Simulation summary

transition-state theory on HSE06-D3(BJ)//r2SCAN+rVV10 predicts that tricarbonyl(trimethylenemethane)ruthenium adsorbed on a full inhibitor layer of aniline (bound by aniline → C6H6N* + H*; 1.4 per nm²) on amorphous SiO$_2$ dried to 1.4 free OH per nm², with strained Si atoms exposed (1.45 nm² of surface per supercell) (remark: not checked against measurements; one patch of a glass that a learned potential made; the slab has a lower form; with estimated vibrations) has an Arrhenius parameter E$_a$ of molecular desorption at 250 °C of 0.63 eV, a decadic logarithm of the molecular desorption rate constant in s⁻¹ at 150 °C of 10.0, a decadic logarithm of the molecular desorption rate constant in s⁻¹ at 250 °C of 11.5 and a decadic logarithm of the molecular desorption rate constant in s⁻¹ at 350 °C of 12.5. transition-state theory on rev-vdW-DF2//r2SCAN+rVV10 predicts that tetrakis(dimethylamido)molybdenum adsorbed on (0001) surface of β-Si$_3$N$_4$ with 6.0 OH and 6.0 NH groups per square nanometre (1.50 nm² of surface per supercell) (remark: not checked against measurements; the slab has a lower form) has an Arrhenius parameter E$_a$ of molecular desorption at 250 °C of 0.73 eV, a decadic logarithm of the molecular desorption rate constant in s⁻¹ at 150 °C of 9.2, a decadic logarithm of the molecular desorption rate constant in s⁻¹ at 250 °C of 10.8, a decadic logarithm of the molecular desorption rate constant in s⁻¹ at 350 °C of 11.9 and a decadic logarithm of the molecular desorption rate constant in s⁻¹ at 450 °C of 12.7. transition-state theory on optB88-vdW//r2SCAN+rVV10 gives HfCl4 adsorbed on a full inhibitor layer of trimethoxy(phenyl)silane (bound by SiPh(OMe)3 → SiC9H13O3* + ½ H2; 1.3 per nm²) on bare W(110) (1.48 nm² cell) (remark: not checked against measurements; the inhibitors move aside, over an unknown barrier; with estimated vibrations) an Arrhenius parameter E$_a$ of molecular desorption at 250 °C of 1.38 eV, a decadic logarithm of the molecular desorption rate constant in s⁻¹ at 150 °C of 1.8, a decadic logarithm of the molecular desorption rate constant in s⁻¹ at 250 °C of 5.0 and a decadic logarithm of the molecular desorption rate constant in s⁻¹ at 350 °C of 7.1. transition-state theory on r2SCAN+rVV10 predicts that (cyclopentadienyl)tris(dimethylamido)hafnium adsorbed on a full inhibitor layer of methanethiol (bound by MeSH → CH3S* + ½ H2; 6.3 per nm²), less one molecule per cell, on clean ruthenium (0001) surface (1.57 nm² of surface per supercell) (remark: not checked against measurements; with estimated vibrations) has an Arrhenius parameter E$_a$ of molecular desorption at 250 °C of 0.67 eV, a log10 of the pre-exponential factor for molecular desorption in s⁻¹ at 250 °C of 19.1, a decadic logarithm of the molecular desorption rate constant in s⁻¹ at 150 °C of 11.1 and a decadic logarithm of the molecular desorption rate constant in s⁻¹ at 250 °C of 12.7. transition-state theory on optB88-vdW//r2SCAN+rVV10 predicts that MoO2Br2 adsorbed on a full inhibitor layer of bis(dimethylamino)dimethylsilane (bound by SiMe2(NMe2)2 + H* → SiC4H12N* + C2H7N; 1.8 per nm²) on amorphous Al$_2$O$_3$ with 7.2 OH per 100 Å² of surface (1.11 nm² of surface per supercell) (remark: not checked against measurements; one patch of a glass that a learned potential made; the slab has a lower form; with estimated vibrations) has an Arrhenius parameter E$_a$ of molecular desorption at 400 °C of 1.19 eV, a decadic logarithm of the molecular desorption rate constant in s⁻¹ at 250 °C of 6.1, a decadic logarithm of the molecular desorption rate constant in s⁻¹ at 400 °C of 8.6 and a decadic logarithm of the molecular desorption rate constant in s⁻¹ at 550 °C of 10.3. transition-state theory on r2SCAN+rVV10 predicts that dimethylbis(methylcyclopentadienyl)hafnium adsorbed on AlN(0001), with NH2 on three in four of the top Al atoms and NH3 on the rest (1.00 nm² cell) (remark: not checked against measurements; the polar slab has an unscreened field) has an Arrhenius parameter E$_a$ of molecular desorption at 250 °C of 0.63 eV, a log10 of the pre-exponential factor for molecular desorption in s⁻¹ at 250 °C of 17.4, a decadic logarithm of the molecular desorption rate constant in s⁻¹ at 150 °C of 9.9, a decadic logarithm of the molecular desorption rate constant in s⁻¹ at 250 °C of 11.3, a decadic logarithm of the molecular desorption rate constant in s⁻¹ at 350 °C of 12.3 and a decadic logarithm of the molecular desorption rate constant in s⁻¹ at 450 °C of 13.0. transition-state theory on r2SCAN+rVV10 gives methoxo(methyl)bis(methylcyclopentadienyl)hafnium adsorbed on a full inhibitor layer of butanethiol (bound by BuSH + OH* → C4H9S* + H2O; 3.3 per nm²), less one molecule per cell, on amorphous HfO$_2$ with 6.7 OH per 100 Å² of surface (1.19 nm² of surface per supercell) (remark: not checked against measurements; one patch of a glass that a learned potential made; with estimated vibrations) an Arrhenius parameter E$_a$ of molecular desorption at 250 °C of 0.79 eV, a log10 of the pre-exponential factor for molecular desorption in s⁻¹ at 250 °C of 18.8, a decadic logarithm of the molecular desorption rate constant in s⁻¹ at 150 °C of 9.3, a decadic logarithm of the molecular desorption rate constant in s⁻¹ at 250 °C of 11.1 and a decadic logarithm of the molecular desorption rate constant in s⁻¹ at 350 °C of 12.3. transition-state theory on rev-vdW-DF2//r2SCAN+rVV10 gives dimethylbis(methylcyclopentadienyl)hafnium adsorbed on amorphous TiO$_2$ with 4.1 OH per 100 Å² of surface (1.46 nm² of surface per supercell) (remark: not checked against measurements; one patch of a glass that a learned potential made) an Arrhenius parameter E$_a$ of molecular desorption at 250 °C of 0.93 eV, a decadic logarithm of the molecular desorption rate constant in s⁻¹ at 150 °C of 7.1, a decadic logarithm of the molecular desorption rate constant in s⁻¹ at 250 °C of 9.3, a decadic logarithm of the molecular desorption rate constant in s⁻¹ at 350 °C of 10.7 and a decadic logarithm of the molecular desorption rate constant in s⁻¹ at 450 °C of 11.7. transition-state theory on rev-vdW-DF2//r2SCAN+rVV10 predicts that 1-octanethiol adsorbed on bare Mo(110) (1.54 nm² cell) (remark: this method missed its lab check on desorption) has an Arrhenius parameter E$_a$ of molecular desorption at 250 °C of 2.24 eV, a decadic logarithm of the molecular desorption rate constant in s⁻¹ at 150 °C of -7.0, a decadic logarithm of the molecular desorption rate constant in s⁻¹ at 250 °C of -1.8, a decadic logarithm of the molecular desorption rate constant in s⁻¹ at 350 °C of 1.6 and a decadic logarithm of the molecular desorption rate constant in s⁻¹ at 450 °C of 4.1. transition-state theory on optB88-vdW//r2SCAN+rVV10 gives MoO2Cl2 adsorbed on a full inhibitor layer of aniline (bound by aniline + OH* → C6H6N* + H2O; 2.7 per nm²), less one molecule per cell, on amorphous MoO$_3$ with 4.1 OH/nm² (model of the native oxide on Mo) (1.46 nm² of surface per supercell) (remark: not checked against measurements; a structure isn't fully relaxed; one patch of a glass that a learned potential made; with estimated vibrations) an Arrhenius parameter E$_a$ of molecular desorption at 400 °C of 1.14 eV, a decadic logarithm of the molecular desorption rate constant in s⁻¹ at 250 °C of 6.3, a decadic logarithm of the molecular desorption rate constant in s⁻¹ at 400 °C of 8.8 and a decadic logarithm of the molecular desorption rate constant in s⁻¹ at 550 °C of 10.3. transition-state theory on r2SCAN+rVV10 gives bis(ethylcyclopentadienyl)ruthenium adsorbed on a full inhibitor layer of dichlorodimethylsilane (bound by SiMe2Cl2 → SiC2H6Cl* + Cl*; 1.7 per nm²), less one molecule per cell, on pristine TiN(100) (1.78 nm² of surface per supercell) (remark: not checked against measurements; with estimated vibrations) an Arrhenius parameter E$_a$ of molecular desorption at 250 °C of 1.28 eV, a log10 of the pre-exponential factor for molecular desorption in s⁻¹ at 250 °C of 18.2, a decadic logarithm of the molecular desorption rate constant in s⁻¹ at 150 °C of 2.9, a decadic logarithm of the molecular desorption rate constant in s⁻¹ at 250 °C of 5.9 and a decadic logarithm of the molecular desorption rate constant in s⁻¹ at 350 °C of 7.8.